First-principles data

We ran r²SCAN on TaWMo<sub>2</sub> (space group P2/m, no. 10) (biaxially strained by +2% in the (001) plane) and found that its maximum first-shell Mo–neighbour separation r<sub>max</sub> is 2.830 Å and its lattice strain perpendicular to the (001) planes is -1.767 %.
When La<sub>2</sub>ScNbO<sub>7</sub> (space group Ama2, no. 40) (at the lattice parameters of La<sub>2</sub>YNbO<sub>7</sub>) is calculated with LDA, the ⟨d<sub>NN</sub>⟩ is 2.069 Å and the mean distance between the scandium site and the 7 closest atoms is 2.318 Å.
When Ti2ZrS3Se3 (space group P3m1) (+1.5% uniaxial strain along [1-100]) is calculated with rev-vdW-DF2, the calculated electronic band gap is 0.0 eV.
Experimentally, unstrained In2Ge2O7 (C2/m) has a band gap of 4.43 eV. We ran PBEsol0 on In<sub>2</sub>Ge<sub>2</sub>O<sub>7</sub> (space group Fd-3m, no. 227) (biaxially strained by -1% in the (110) plane) and found that its calculated electronic band gap is 3.8 eV.